We ran r2SCAN with a full core hole on an O atom (neighbours Ga at 1.84 Å (which has 4 O), Zn at 1.97 Å (4 O), In at 2.21 Å (6 O)) in amorphous In-Ga-Zn-O (In:Ga:Zn = 3:1:1) (defect-free, quenched sample 3, 1 eV broadening, energy scale calibrated to ZnO's measured peak) (remark: such values missed their lab check; a learned potential made the glass) and found that its onset of the O K-edge absorption (where the cross-section reaches 0.25 Mb) is 531.90 eV, its centroid of the O K-edge absorption (over 528 to 548 eV) is 538.63 eV, its peak energy of the O K-edge absorption (1st of 4 peaks) is 533.8 eV, its peak energy of the O K-edge absorption (2nd of 4 peaks) is 536.7 eV, its peak energy of the O K-edge absorption (3rd of 4 peaks) is 538.2 eV and its peak energy of the O K-edge absorption (4th of 4 peaks) is 541.9 eV.
When an O atom (neighbours Zn at 1.89 Å (which has 3 O), Ga at 1.92 Å (4 O), Ga at 2.13 Å (5 O), In at 2.22 Å (5 O); 1.81 Å from the defect) at an O vacancy (charge +2; the missing O was bonded to 1 In, 1 Ga and 2 Zn; nearest metals Zn at 2.0 Å, Ga at 2.1 Å, Zn at 2.1 Å, In at 2.9 Å and Zn at 3.1 Å) in underdense amorphous InGaZnO4 of density 4.75 g/cm³ (1 eV broadening, energy scale calibrated to ZnO's measured peak) is calculated with r2SCAN with half a core hole (remark: such values missed their lab check; a learned potential made the glass), the onset of the O K-edge absorption (where the cross-section reaches 0.25 Mb) is 532.45 eV, the centroid of the O K-edge absorption (over 528 to 548 eV) is 539.22 eV, the peak energy of the O K-edge absorption (1st of 4 peaks) is 534.0 eV, the peak energy of the O K-edge absorption (2nd of 4 peaks) is 538.2 eV, the peak energy of the O K-edge absorption (3rd of 4 peaks) is 541.4 eV and the peak energy of the O K-edge absorption (4th of 4 peaks) is 544.8 eV.
We ran LAK with a full core hole on r2SCAN geometries on an O atom (neighbours Ga at 1.84 Å (which has 5 O), Ga at 1.85 Å (4 O), Zn at 2.16 Å (5 O), Zn at 2.44 Å (5 O)) in amorphous In-Ga-Zn-O (In:Ga:Zn = 1:2:1) (defect-free, quenched sample 1, 1 eV broadening, energy scale calibrated to ZnO's measured peak) (remark: such values missed their lab check; a learned potential made the glass) and found that its onset of the O K-edge absorption (where the cross-section reaches 0.25 Mb) is 532.68 eV, its centroid of the O K-edge absorption (over 528 to 548 eV) is 538.46 eV and its peak energy of the O K-edge absorption (the only peak) is 535.2 eV.
We ran r2SCAN with half a core hole on an O atom (neighbours Ga at 1.83 Å (which has 4 O), Zn at 1.96 Å (4 O), In at 2.24 Å (6 O)) in amorphous In-Ga-Zn-O (In:Ga:Zn = 1:3:6) (defect-free, quenched sample 4, rearranged to a lower form, 1 eV broadening, energy scale calibrated to ZnO's measured peak) (remark: such values missed their lab check; a learned potential made the glass) and found that its onset of the O K-edge absorption (where the cross-section reaches 0.25 Mb) is 531.62 eV, its centroid of the O K-edge absorption (over 528 to 548 eV) is 538.74 eV, its peak energy of the O K-edge absorption (1st of 4 peaks) is 533.3 eV, its peak energy of the O K-edge absorption (2nd of 4 peaks) is 534.4 eV, its peak energy of the O K-edge absorption (3rd of 4 peaks) is 539.1 eV and its peak energy of the O K-edge absorption (4th of 4 peaks) is 546.8 eV.
When an O atom (neighbours In at 2.17 Å (which has 5 O), In at 2.22 Å (5 O), In at 2.28 Å (4 O), In at 2.32 Å (6 O); 3.64 Å from the defect) at an O vacancy (charge 0; the missing O was bonded to 3 In; nearest metals In at 1.5 Å, In at 1.8 Å, In at 3.0 Å, In at 3.6 Å and In at 3.7 Å) in In2O3 in the amorphous phase (1 eV broadening, energy scale calibrated to ZnO's measured peak) is calculated with r2SCAN with half a core hole (remark: such values missed their lab check; a learned potential made the glass), the onset of the O K-edge absorption (where the cross-section reaches 0.25 Mb) is 531.21 eV, the centroid of the O K-edge absorption (over 528 to 548 eV) is 537.64 eV, the peak energy of the O K-edge absorption (1st of 2 peaks) is 533.5 eV and the peak energy of the O K-edge absorption (2nd of 2 peaks) is 538.1 eV.
We ran r2SCAN with a full core hole on an O atom (neighbours In at 2.03 Å (which has 5 O), In at 2.05 Å (6 O), In at 2.08 Å (6 O)) in amorphous In-Ga-Zn-O (In:Ga:Zn = 3:1:2) (defect-free, quenched sample 3, 1 eV broadening, energy scale calibrated to ZnO's measured peak) (remark: such values missed their lab check; a learned potential made the glass) and found that its onset of the O K-edge absorption (where the cross-section reaches 0.25 Mb) is 531.74 eV, its centroid of the O K-edge absorption (over 528 to 548 eV) is 538.44 eV, its peak energy of the O K-edge absorption (1st of 3 peaks) is 533.7 eV, its peak energy of the O K-edge absorption (2nd of 3 peaks) is 539.2 eV and its peak energy of the O K-edge absorption (3rd of 3 peaks) is 544.8 eV.
We ran LAK with a full core hole on r2SCAN geometries on an O atom (of a hydroxyl; neighbours Ga at 1.94 Å (which has 5 O), Ga at 1.97 Å (5 O); H at 0.968 Å; 0.97 Å from the defect) at interstitial H (charge +1; as a hydroxyl; nearest metals Ga at 2.4 Å, Ga at 2.5 Å, Ga at 3.0 Å, Ga at 3.3 Å and Ga at 3.4 Å) in Ga2O3 in the amorphous phase (1 eV broadening, energy scale calibrated to ZnO's measured peak) (remark: such values missed their lab check; a learned potential made the glass) and found that its onset of the O K-edge absorption (where the cross-section reaches 0.25 Mb) is 533.62 eV, its centroid of the O K-edge absorption (over 528 to 548 eV) is 539.48 eV and its peak energy of the O K-edge absorption (the only peak) is 535.5 eV.
When an O atom (neighbours Ga at 1.78 Å (which has 4 O), In at 2.06 Å (6 O), In at 2.08 Å (5 O)) in amorphous In-Ga oxide (In:Ga = 3:1) (defect-free, quenched sample 4, 1 eV broadening, energy scale calibrated to ZnO's measured peak) is calculated with LAK with a full core hole on r2SCAN geometries (remark: such values missed their lab check; a learned potential made the glass), the onset of the O K-edge absorption (where the cross-section reaches 0.25 Mb) is 532.11 eV, the centroid of the O K-edge absorption (over 528 to 548 eV) is 538.82 eV, the peak energy of the O K-edge absorption (1st of 3 peaks) is 533.8 eV, the peak energy of the O K-edge absorption (2nd of 3 peaks) is 539.8 eV and the peak energy of the O K-edge absorption (3rd of 3 peaks) is 544.0 eV.
We ran r2SCAN with a full core hole on an O atom (neighbours In at 2.10 Å (which has 5 O), In at 2.15 Å (6 O), In at 2.19 Å (5 O), In at 2.32 Å (6 O)) in amorphous In-Ga-Zn-O (In:Ga:Zn = 10:1:1) (defect-free, quenched sample 2, 1 eV broadening, energy scale calibrated to ZnO's measured peak) (remark: such values missed their lab check; a learned potential made the glass) and found that its onset of the O K-edge absorption (where the cross-section reaches 0.25 Mb) is 531.82 eV, its centroid of the O K-edge absorption (over 528 to 548 eV) is 538.43 eV, its peak energy of the O K-edge absorption (1st of 3 peaks) is 533.5 eV, its peak energy of the O K-edge absorption (2nd of 3 peaks) is 537.1 eV and its peak energy of the O K-edge absorption (3rd of 3 peaks) is 546.5 eV.
When an O atom (neighbours Ga at 1.86 Å (which has 4 O), Ga at 1.88 Å (4 O), Zn at 1.95 Å (4 O); 2.39 Å from the defect) at an O vacancy (charge 0; the missing O was bonded to 2 In, 1 Ga and 1 Zn; nearest metals In at 1.8 Å, In at 1.9 Å, Ga at 2.2 Å, Zn at 2.5 Å and Ga at 3.6 Å) in amorphous In-Ga-Zn-O (In:Ga:Zn = 1:3:2) (1 eV broadening, energy scale calibrated to ZnO's measured peak) is calculated with LAK with a full core hole on r2SCAN geometries (remark: such values missed their lab check; a learned potential made the glass), the onset of the O K-edge absorption (where the cross-section reaches 0.25 Mb) is 532.54 eV, the centroid of the O K-edge absorption (over 528 to 548 eV) is 538.89 eV, the peak energy of the O K-edge absorption (1st of 3 peaks) is 534.1 eV, the peak energy of the O K-edge absorption (2nd of 3 peaks) is 540.1 eV and the peak energy of the O K-edge absorption (3rd of 3 peaks) is 544.3 eV.
When an O atom (neighbours Zn at 1.93 Å (which has 4 O), Zn at 1.93 Å (4 O), Zn at 2.05 Å (4 O), In at 2.12 Å (6 O)) in a-InZnO (In:Zn = 1:3) (defect-free, quenched sample 4, 1 eV broadening, energy scale calibrated to ZnO's measured peak) is calculated with LAK with a full core hole on r2SCAN geometries (remark: such values missed their lab check; a learned potential made the glass), the onset of the O K-edge absorption (where the cross-section reaches 0.25 Mb) is 532.02 eV, the centroid of the O K-edge absorption (over 528 to 548 eV) is 538.78 eV, the peak energy of the O K-edge absorption (1st of 3 peaks) is 533.8 eV, the peak energy of the O K-edge absorption (2nd of 3 peaks) is 536.9 eV and the peak energy of the O K-edge absorption (3rd of 3 peaks) is 545.9 eV.
We ran r2SCAN with a full core hole on an O atom (neighbours Ga at 1.84 Å (which has 4 O), Zn at 2.00 Å (4 O), In at 2.20 Å (6 O), In at 2.44 Å (6 O)) in amorphous In-Ga-Zn-O (In:Ga:Zn = 5:1:3) (defect-free, quenched sample 2, 1 eV broadening, energy scale calibrated to ZnO's measured peak) (remark: such values missed their lab check; a learned potential made the glass) and found that its onset of the O K-edge absorption (where the cross-section reaches 0.25 Mb) is 532.14 eV, its centroid of the O K-edge absorption (over 528 to 548 eV) is 538.37 eV, its peak energy of the O K-edge absorption (1st of 3 peaks) is 533.7 eV, its peak energy of the O K-edge absorption (2nd of 3 peaks) is 537.4 eV and its peak energy of the O K-edge absorption (3rd of 3 peaks) is 547.1 eV.
We ran r2SCAN with half a core hole on an O atom (neighbours Zn at 1.95 Å (which has 4 O), In at 2.09 Å (5 O), In at 2.15 Å (6 O), Zn at 2.31 Å (5 O)) in amorphous In-Ga-Zn-O (In:Ga:Zn = 1:1:4) (defect-free, quenched sample 1, 1 eV broadening, energy scale calibrated to ZnO's measured peak) (remark: such values missed their lab check; a learned potential made the glass) and found that its onset of the O K-edge absorption (where the cross-section reaches 0.25 Mb) is 531.64 eV, its centroid of the O K-edge absorption (over 528 to 548 eV) is 538.37 eV, its peak energy of the O K-edge absorption (1st of 4 peaks) is 533.9 eV, its peak energy of the O K-edge absorption (2nd of 4 peaks) is 537.0 eV, its peak energy of the O K-edge absorption (3rd of 4 peaks) is 543.4 eV and its peak energy of the O K-edge absorption (4th of 4 peaks) is 546.6 eV.
We ran LAK with a full core hole on r2SCAN geometries on an O atom (neighbours Ga at 1.84 Å (which has 4 O), Ga at 1.85 Å (4 O), In at 2.12 Å (6 O)) in amorphous In-Ga oxide (In:Ga = 1:1) (defect-free, quenched sample 1, 1 eV broadening, energy scale calibrated to ZnO's measured peak) (remark: such values missed their lab check; a learned potential made the glass) and found that its onset of the O K-edge absorption (where the cross-section reaches 0.25 Mb) is 532.32 eV, its centroid of the O K-edge absorption (over 528 to 548 eV) is 539.01 eV, its peak energy of the O K-edge absorption (1st of 3 peaks) is 534.0 eV, its peak energy of the O K-edge absorption (2nd of 3 peaks) is 536.3 eV and its peak energy of the O K-edge absorption (3rd of 3 peaks) is 538.7 eV.
When an O atom (neighbours Ga at 1.84 Å (which has 4 O), In at 2.20 Å (6 O), In at 2.32 Å (6 O), In at 2.40 Å (5 O)) in amorphous In-Ga-Zn-O (In:Ga:Zn = 2:2:1) (defect-free, quenched sample 3, 1 eV broadening, energy scale calibrated to ZnO's measured peak) is calculated with r2SCAN with a full core hole (remark: such values missed their lab check; a learned potential made the glass), the onset of the O K-edge absorption (where the cross-section reaches 0.25 Mb) is 531.79 eV, the centroid of the O K-edge absorption (over 528 to 548 eV) is 538.25 eV, the peak energy of the O K-edge absorption (1st of 3 peaks) is 533.2 eV, the peak energy of the O K-edge absorption (2nd of 3 peaks) is 538.2 eV and the peak energy of the O K-edge absorption (3rd of 3 peaks) is 544.8 eV.
When the O atom (of those within 4 Å) whose 1s level changes most at an O vacancy (charge 0) in a-InZnO (In:Zn = 1:1) is calculated with r2SCAN with half a core hole (remark: such values missed their lab check; a learned potential made the glass; some sites may ionize in a larger cell; some sites aren't minima in HSE06; some sites include a lasting rearrangement of the glass), the onset of the O K-edge absorption (where the cross-section reaches 0.25 Mb, with 1 eV broadening, calibrated to ZnO's measured peak, mean over 15 sites) is 531.14 eV, the onset of the O K-edge absorption (where the cross-section reaches 0.25 Mb, with 1 eV broadening, calibrated to ZnO's measured peak, lowest of 15 sites) is 530.41 eV, the onset of the O K-edge absorption (where the cross-section reaches 0.25 Mb, with 1 eV broadening, calibrated to ZnO's measured peak, highest of 15 sites) is 532.02 eV, the scatter (1σ) of the onset of the O K-edge absorption (over 15 sites) is 0.42 eV, the onset of the O K-edge absorption (where the cross-section reaches 0.25 Mb, with 1 eV broadening, calibrated to ZnO's measured peak, mean over the 5 sites where it's bonded to 2 In and 2 Zn) is 531.06 eV and the onset of the O K-edge absorption (where the cross-section reaches 0.25 Mb, with 1 eV broadening, calibrated to ZnO's measured peak, mean over the 5 sites where it's bonded to 1 In and 3 Zn) is 531.51 eV.